Calculated properties

Zn at the (21-31) TB in hcp Ru, Ru substitutional site, 3.5 Å off the boundary plane, 1 solute/0.93 nm² by r2SCAN (remark: this method missed its lab check) -> segregation energy from a substitutional site in bulk Ru (negative if bound) -0.37 eV
a 6-atom In cluster on monolayer 1T-HfS2, lowest form found, unreacted with the surface by HSE06+D3(BJ)//r²SCAN+rVV10 (remark: the same calculation in r2SCAN+rVV10 missed its lab check; a larger cell may hold a lower, longer shape; the program warned about an electronic state) -> binding energy per atom against isolated adatoms (positive if bound) -0.18 eV, binding energy per atom against free atoms (positive if bound) 2.10 eV, energy to split into adsorbed clusters of 4 and 2 atoms -0.23 eV